First-principles data

cubic perovskite caesium magnesium fluoride, +0.8% equibiaxial strain in (001) | GGA-PBEsol (remark: without LO-TO splitting) | maximum zone-center phonon frequency (no LO-TO splitting): 328 cm-1